Calculated properties

crystal, space group, method, remark, result
CoPdNi2, P4/mmm, HISS, doubtful: it relaxed to a cell whose proportions differ from the given one's by over 8%; without LO-TO splitting, highest zone-center phonon frequency 255 cm-1
Cs2KOCl, P4/mmm, vdW-DF3-opt1, without LO-TO splitting, highest zone-center phonon frequency 275 cm-1
Ga3AlAsSbP2, Pmm2, PET-MAD-S 1.6 (machine-learned potential), -, longitudinal speed of sound in a polycrystal 5.194 km/s; transverse speed of sound in a polycrystal 3.016 km/s; elastic Debye temperature 350.8 K
Cu3AuZn4, P4/mmm, PET-MAD-S 1.6 (machine-learned potential), -, elastic constant C44 77.85 GPa; Poisson's ratio (Hill average) 0.379